crystal	case	theory	remark	log10 of the equilibrium fractional coverage of the molecular (non-dissociated) precursor state at 250 °C, ignoring its reactions
amorphous SiO2 with 4.1 OH per 100 Å² of surface	(1,3-cyclohexadiene)(p-cymene)ruthenium adsorbed on a full inhibitor layer of bis(dimethylamino)dimethylsilane (bound by SiMe2(NMe2)2 + H* → SiC4H12N* + C2H7N; 2.1 per nm²), 1.45 nm² slab cell, gas phase at 10 Pa	transition-state theory on ωB97M-V//r2SCAN+rVV10	not checked against measurements; one patch of a glass that a learned potential made; the slab has a lower form; with estimated vibrations	-5.5
amorphous Si3N4 film surface with NH2 and NH site densities of 4.3 and 4.3 nm⁻², respectively	(cyclopentadienyl)trimethoxohafnium adsorbed on a full inhibitor layer of acetic acid (bound by AcOH + NH2* → C2H3O2* + NH3; 4.3 per nm²), 1.16 nm² slab cell, gas phase at 10 Pa	transition-state theory on ωB97M-V//r2SCAN+rVV10	not checked against measurements; one patch of a glass that a learned potential made; the slab has a lower form; with estimated vibrations	-11.1